Computed values

compound  system  functional  remark  highest inward force on the departing fragment [eV/Å]  fragment rise at F$_{max}$ [Å]
hydroxylated monoclinic HfO2(-111), with 2.3 terminal OH and 2.3 bridging OH per nm², then modified (OH replaced by F: 3.1 per nm²)  recoil ejection of HfF2 from the surface, kick along the outward normal to the group HfF2 as a whole with ligands that it shared with its neighbours, which has 5 Hf-O and 1 F-Hf bonds to the surface and whose Hf lies 1.85 Å below the highest atom, 1.31 nm² cell at 0 K, one trajectory after a recoil of 17.37 eV, the departing fragment being the kicked atoms with any ligands that hung on them, less any that have broken away  r2SCAN molecular dynamics  may be off, as the trajectory didn't conserve energy well  7.52  2.32